DFT results

At the WC level, Cd$_2$RbKF$_6$ (space group Fm$\bar{3}$m) (remark: doubtful: it includes the strain energy of another functional's geometry) shows a mixing energy relative to RbCdF$_3$ and KCdF$_3$ in the Pm$\bar{3}$m structure of 0.205 meV atom⁻¹.